Calculated properties

MgGa2Te4 (space group No. 121) by r²SCAN+rVV10 → B/G ratio 2.05, compressional wave velocity 3.33 km s⁻¹, shear-wave speed cs 1.81 km s⁻¹, average acoustic velocity 2.02 km s⁻¹, TD 190 K, lower limit of lattice thermal conductivity 0.39 W/(m·K)
Ba2Sr2Y2Cu6O13 (space group No. 42) by r2SCAN meta-GGA → electron effective mass mn* (density of states) 3.2 mₑ, effective conduction band density of states (300 K) 1.5e+20 per cm³, energy difference from the first conduction band to the next with the same spin 0.13 eV, hole mass 0.70 mₑ, hole DOS effective mass 2.2 mₑ, VB effective density of states at room temperature 8.5e+19 per cm³
C17H16N2S (space group No. 2) by r²SCAN+rVV10 → elastic constant C24 -5.9 GPa, elastic constant C25 3.4 GPa, elastic constant C26 -6.2 GPa, elastic constant C34 -3.7 GPa, elastic constant C35 -1.4 GPa, elastic constant C36 -0.3 GPa
Mg2Ir3Sn (space group No. 166) by r2SCAN meta-GGA → mean Bader charge on magnesium atoms 1.64 e, mean Bader charge on iridium atoms -1.27 e, mean Bader charge on tin atoms 0.53 e